compound  symmetry  case  functional  remark  result
HfSiO4  I41/amd  Sc on Hf's site, charge +1, spin 1, about C1 symmetry, nucleus: Si with 4 O at 1.60 to 1.67 Å, 3.28 Å from the atom with the most spin  DD-PBE0 on HSE06 geometries  a lower, rearranged state exists  N↑ − N↓ in the atom's Voronoi cell -0.010 electrons
zincblende Si0.5Ge0.5  -  niobium on the silicon site (NbSi), an ordered alloy, charge -1, spin 1, about Td symmetry, nucleus: Si with 4 Ge at 2.40 Å, 6.79 Å from the atom with the most spin, mean of 12 alike, the higher in isotropic coupling's size of 2 such  DD-PBE0 on HSE06 geometries  -  N↑ − N↓ in the atom's Voronoi cell 0.001 electrons
3C-SiC  F-43m, cubic  phosphorus-vacancy pair (PSi–VC), 3C polytype, charge +2, spin 1/2, about C3v symmetry, nucleus: Si with 4 C at 1.88 to 1.89 Å, 4.43 Å from the atom with the most spin, mean of 3 alike  PBEsol on HSE06 geometries  -  N↑ − N↓ in the atom's Voronoi cell 0.003 electrons
alpha-quartz SiO2  -  sulfur-zirconium pair (SO–ZrSi), charge +3, spin 1/2, about C1 symmetry, nucleus: S with 1 O at 1.58 Å and 1 Si at 2.34 Å, part of the defect and with the most spin  hybrid DFT (HSE06)  -  N↑ − N↓ in the atom's Voronoi cell 0.723 electrons; atomic s spin population ρ_s (PAW sphere) 0.018 electrons; local p-channel spin population (PAW-sphere projection) 0.465 electrons; d-orbital spin population in the atom's PAW sphere 0.006 electrons